Computed values

CaAu₃Ni₂ in P6/mmm, #191, on the lattice of BaAu3Ni2 / r2SCAN / spin polarisation near the Fermi level -43.46 % / G_VRH 32.92 GPa / Young's modulus (Voigt–Reuss–Hill average) 87.27 GPa / elastic stiffness c11 104.5 GPa / elastic stiffness c12 59.79 GPa / elastic stiffness c13 68.93 GPa
TiBi₂AlO₆ in R3, #146 / HSE06 (remark: doubtful: a missing or small moment may come from starting with too little spin, or none) / theoretical E_gap 0.00 eV